1. CoNiTa [P6_3/mmc, #194], fixed TaIrCo cell: HSE density of states within about 0.2 eV of the Fermi energy 0.305 states/eV per atom, electron spin polarization in an energy window around EF 74.94 %, largest local spin magnetic moment μ_spin 1.658 μ_B
2. CaIn5Li [P4/mmm, #123], fixed CaZnIn5 cell: GGA-PBEsol density of states within about 0.2 eV of the Fermi energy 0.470 states/eV per atom
3. Bi2Na [Fd-3m, #227]: WC (remark: doubtful) density of states within about 0.2 eV of the Fermi energy 0.631 states/eV per atom
4. La3SbTe2 [Immm]: HSE density of states within about 0.2 eV of the Fermi energy 0.431 states/eV per atom
5. FeSi-type AlPt, applied [110]–[001] shear of +2.25%: GGA-PBEsol density of states within about 0.2 eV of the Fermi energy 0.203 states/eV per atom, energy relative to the unstrained structure 1.799 meV atom⁻¹, stress in shear 1.766 GPa
6. Ga4PSb3 [P-43m, #215], ε = -4.5% along [111], all other strain components zero: AM05+SOC density of states within about 0.2 eV of the Fermi energy 0.034 states/eV per atom
7. PdSi2P3 [Imm2]: r²SCAN density of states within about 0.2 eV of the Fermi energy 0.124 states/eV per atom, Drude plasma energy ħω_p averaged over directions 2.123 eV, direction-averaged resistivity scaling figure of merit (ρ0λ) 57.69 10⁻¹⁶ Ω m²
8. SeTa2 [P4/nmm, #129], uniaxial [110] strain of -2.4%: GGA-PBEsol density of states within about 0.2 eV of the Fermi energy 0.685 states/eV per atom
9. Nb2RuTa [F-43m, #216], fixed TaV2Ru cell: LDA density of states within about 0.2 eV of the Fermi energy 0.477 states/eV per atom, mean magnitude of the group velocity on the Fermi surface 5.994 10⁵ m/s
10. MoPt4V [Pmmm, #47], fixed NbMoPt4 cell: LDA density of states within about 0.2 eV of the Fermi energy 0.710 states/eV per atom
11. α-Ca: LDA density of states within about 0.2 eV of the Fermi energy 1.192 states/eV per atom, mean magnitude of the group velocity on the Fermi surface 2.958 10⁵ m/s, Drude plasma energy ħω_p averaged over directions 3.060 eV, direction-averaged resistivity scaling figure of merit (ρ0λ) 13.48 10⁻¹⁶ Ω m²
12. AlCu3NbTi [Amm2, #38]: GGA-PBEsol density of states within about 0.2 eV of the Fermi energy 0.835 states/eV per atom, GH 38.76 GPa, E_VRH 107.4 GPa, Drude plasma energy ħω_p averaged over directions 2.843 eV, direction-averaged resistivity scaling figure of merit (ρ0λ) 16.34 10⁻¹⁶ Ω m², Poisson's ratio (Hill) 0.385